{"formula": "Ni5PtSn2", "sg": "I4/mmm, no. 139", "case": "Mössbauer hyperfine parameters of 119Sn", "xc": "r2SCAN meta-GGA", "Sn IS vs. CaSnO3 or SnO2 [mm/s]": 1.39, "nuclear quadrupole splitting of Sn [mm/s]": -0.04, "EFG Vzz (Sn) [×10²¹ V/m²]": 0.49, "EFG asymmetry parameter η at the Sn site": 0.41}
{"formula": "Zr10AlSnSb4", "sg": "I422, no. 97", "case": "Mössbauer hyperfine parameters of 119Sn", "xc": "r2SCAN meta-GGA", "Sn IS vs. CaSnO3 or SnO2 [mm/s]": 1.61, "nuclear quadrupole splitting of Sn [mm/s]": -0.59, "EFG Vzz (Sn) [×10²¹ V/m²]": 7.18, "EFG asymmetry parameter η at the Sn site": 0.00}
{"formula": "LaNiSn", "sg": "P-62m, no. 189", "case": "Mössbauer hyperfine parameters of 119Sn", "xc": "r2SCAN meta-GGA", "Sn IS vs. CaSnO3 or SnO2 [mm/s]": 1.82, "nuclear quadrupole splitting of Sn [mm/s]": -0.75, "EFG Vzz (Sn) [×10²¹ V/m²]": 9.03, "EFG asymmetry parameter η at the Sn site": 0.02}
{"formula": "Ba3InSn2O9", "sg": "P-3m1", "case": "119Sn Mössbauer spectrum", "xc": "r2SCAN meta-GGA", "Sn IS vs. CaSnO3 or SnO2 [mm/s]": 0.05, "nuclear quadrupole splitting of Sn [mm/s]": -0.03, "EFG Vzz (Sn) [×10²¹ V/m²]": 0.31, "EFG asymmetry parameter η at the Sn site": 0.00}
{"formula": "Cs4Zn2PbSn", "sg": "Amm2, no. 38", "case": "Mössbauer hyperfine parameters of 119Sn", "xc": "r2SCAN meta-GGA", "Sn IS vs. CaSnO3 or SnO2 [mm/s]": 2.01, "nuclear quadrupole splitting of Sn [mm/s]": -0.20, "EFG Vzz (Sn) [×10²¹ V/m²]": 2.20, "EFG asymmetry parameter η at the Sn site": 0.68}
{"formula": "Au3Zn2Sn2", "sg": "C2/m, no. 12", "case": "Mössbauer hyperfine parameters of 119Sn", "xc": "r2SCAN meta-GGA", "Sn IS vs. CaSnO3 or SnO2 [mm/s]": 2.72, "nuclear quadrupole splitting of Sn [mm/s]": -0.41, "EFG Vzz (Sn) [×10²¹ V/m²]": 4.95, "EFG asymmetry parameter η at the Sn site": 0.01}
{"formula": "La2CuSn", "sg": "P2_1/m, no. 11", "case": "Mössbauer hyperfine parameters of 119Sn", "xc": "r2SCAN meta-GGA", "Sn IS vs. CaSnO3 or SnO2 [mm/s]": 1.85, "nuclear quadrupole splitting of Sn [mm/s]": -0.30, "EFG Vzz (Sn) [×10²¹ V/m²]": 3.62, "EFG asymmetry parameter η at the Sn site": 0.21}
{"formula": "Mg14GaSn", "sg": "P4/mmm, no. 123", "case": "Mössbauer hyperfine parameters of 119Sn", "xc": "r2SCAN meta-GGA", "Sn IS vs. CaSnO3 or SnO2 [mm/s]": 2.10, "nuclear quadrupole splitting of Sn [mm/s]": -0.38, "EFG Vzz (Sn) [×10²¹ V/m²]": 4.61, "EFG asymmetry parameter η at the Sn site": 0.00}
{"formula": "NdAuSn", "sg": "P6_3/mmc, no. 194", "case": "Mössbauer hyperfine parameters of 119Sn", "xc": "r2SCAN meta-GGA", "Sn IS vs. CaSnO3 or SnO2 [mm/s]": 1.66, "nuclear quadrupole splitting of Sn [mm/s]": 0.44, "EFG Vzz (Sn) [×10²¹ V/m²]": -5.25, "EFG asymmetry parameter η at the Sn site": 0.00}
{"formula": "BaPd2GaSn", "sg": "P4/nmm, no. 129", "case": "Mössbauer hyperfine parameters of 119Sn", "xc": "r2SCAN meta-GGA", "Sn IS vs. CaSnO3 or SnO2 [mm/s]": 1.93, "nuclear quadrupole splitting of Sn [mm/s]": -0.19, "EFG Vzz (Sn) [×10²¹ V/m²]": 2.27, "EFG asymmetry parameter η at the Sn site": 0.00}
{"formula": "In5Sn2Bi5", "sg": "C2/m, no. 12", "case": "Mössbauer hyperfine parameters of 119Sn", "xc": "r2SCAN+rVV10", "Sn IS vs. CaSnO3 or SnO2 [mm/s]": 2.76, "nuclear quadrupole splitting of Sn [mm/s]": 0.37, "EFG Vzz (Sn) [×10²¹ V/m²]": -4.20, "EFG asymmetry parameter η at the Sn site": 0.58}
{"formula": "K8SnSb4", "sg": "Fd-3m", "case": "119Sn Mössbauer spectrum", "xc": "r2SCAN+rVV10", "Sn IS vs. CaSnO3 or SnO2 [mm/s]": 1.90, "nuclear quadrupole splitting of Sn [mm/s]": 0.00}
{"formula": "Mg6Ga5Sn", "sg": "Immm", "case": "119Sn Mössbauer spectrum", "xc": "r2SCAN meta-GGA", "Sn IS vs. CaSnO3 or SnO2 [mm/s]": 2.22, "nuclear quadrupole splitting of Sn [mm/s]": 0.61, "EFG Vzz (Sn) [×10²¹ V/m²]": -7.32, "EFG asymmetry parameter η at the Sn site": 0.05}
{"formula": "BaPdPtSn2", "sg": "I-4m2, no. 119", "case": "Mössbauer hyperfine parameters of 119Sn", "xc": "r2SCAN meta-GGA", "Sn IS vs. CaSnO3 or SnO2 [mm/s]": 1.90, "nuclear quadrupole splitting of Sn [mm/s]": -0.90, "EFG Vzz (Sn) [×10²¹ V/m²]": 10.7, "EFG asymmetry parameter η at the Sn site": 0.25}
{"formula": "RuInSn", "sg": "P4/nmm", "case": "119Sn Mössbauer spectrum", "xc": "r2SCAN meta-GGA", "Sn IS vs. CaSnO3 or SnO2 [mm/s]": 1.70, "nuclear quadrupole splitting of Sn [mm/s]": 0.69, "EFG Vzz (Sn) [×10²¹ V/m²]": -8.29, "EFG asymmetry parameter η at the Sn site": 0.00}
{"formula": "K2SnAs2S6", "sg": "P-3, no. 147", "case": "Mössbauer hyperfine parameters of 119Sn", "xc": "r2SCAN+rVV10", "Sn IS vs. CaSnO3 or SnO2 [mm/s]": 1.20, "nuclear quadrupole splitting of Sn [mm/s]": 0.10, "EFG Vzz (Sn) [×10²¹ V/m²]": -1.20, "EFG asymmetry parameter η at the Sn site": 0.00}